F6Fe2Sr in P-31m | GGA-PBEsol | wavenumber of the lowest-lying optical phonon at the Brillouin zone centre (negative if imaginary) -289.7 1/cm
C2SiV in Pmn2_1 | HSE06 (remark: doubtful: it includes the strain energy of another functional's geometry) | ΔHf 0.05 eV atom⁻¹
In2BiSbS6 in Pmn21 | HSE06 (remark: without LO-TO splitting) | maximum zone-center phonon frequency (no LO-TO splitting) 340 1/cm
Mg3PbSe6Zn2 in Cm | GW (G0W0 from r2SCAN) | computed bandgap 2.64 eV
GeLuTe in P4/nmm | PET-MAD-S 1.6 (machine-learned potential) | mean atomic volume 23.9 Å3/atom
TiRhCuGa in F-43m, -2.4% biaxial strain in the (111) plane | HSE06 (remark: without LO-TO splitting) | maximum zone-center phonon frequency (no LO-TO splitting) 259 1/cm
CsCu2Na4RbS4 in Cmmm | GGA-PBEsol | ΔHf -0.89 eV atom⁻¹
IrOsSe6Sr in P312 | PET-OMat-S (machine-learned potential) (remark: doubtful: it relaxed to a cell whose proportions differ from the given one's by over 8%) | bulk modulus K 30 GPa
SSc4 in R-3m | r²SCAN | wavenumber of the lowest-lying optical phonon at the Brillouin zone centre (negative if imaginary) 82.84 1/cm
IGZO in R3m, +1.5% axial strain along [1-100] at fixed cross-section | r²SCAN | total (electronic + ionic) dielectric constant 10.9
BiPSc2 in P6_3/mmc | r²SCAN | wavenumber of the lowest-lying optical phonon at the Brillouin zone centre (negative if imaginary) 58.58 1/cm
Nb2WMo in C2/m | r2SCAN+SOC | mean atomic volume 16.7 Å3/atom
Sc2Se in I4/mmm, same cell size and shape as Sc2Te | PET-OMAD-S (machine-learned potential) (remark: without LO-TO splitting) | maximum zone-center phonon frequency (no LO-TO splitting) 273 1/cm
MgZnRh2N2 in P4/mmm | PET-OMAD-S (machine-learned potential) | ΔHf -0.10 eV atom⁻¹
MgScPtRh in F-43m | HSE06 | average Fermi velocity 4.361 10⁵ m/s | Voigt–Reuss–Hill shear modulus 42.90 GPa | Hill-averaged Young's modulus 117.0 GPa | single-crystal elastic constant C11 166.9 GPa | single-crystal elastic constant C12 130.3 GPa | single-crystal elastic constant C44 74.97 GPa
Nb2PtS8Ti in P3m1 | r2SCAN+D3(BJ)-ATM | mean atomic volume 19.5 Å3/atom